Crystal, Symmetry, System, Functional, Remark, "log₁₀ K_pair at 100 °C (dilute-limit equilibrium ratio of pair concentration to the product of isolated-solute concentrations, all per host atom)", "log₁₀ K_pair at 400 °C (dilute-limit equilibrium ratio of pair concentration to the product of isolated-solute concentrations, all per host atom)"
copper, Fm-3m, "substitutional W-Cl pair (both on Cu sites), supercell with 108 lattice sites", r2SCAN, "not checked against measurements; only an order of magnitude, with no vibrational entropy", 2.8, 2.2
Ir, Fm-3m, "Cu-C pair (Cu on Ir's site and interstitial C), 108-site supercell", PBEsol on rescaled r²SCAN geometries, "not checked against measurements; only an order of magnitude, with no vibrational entropy", 6.0, 3.7
aluminium, Fm-3m, "F_Al–O_i pair (with F off-center), supercell with 108 lattice sites", r2SCAN, "not checked against measurements; may include binding to the vacancy beside F; the interaction reaches far, so further shells and periodic images may matter; only an order of magnitude, with no vibrational entropy", 5.0, 3.0
molybdenum, Im-3m, "pair of Al atoms, each substituting for Mo,, supercell with 108 lattice sites", r2SCAN, "not checked against measurements; may not be converged with the k-mesh; only an order of magnitude, with no vibrational entropy", 1.5, 1.3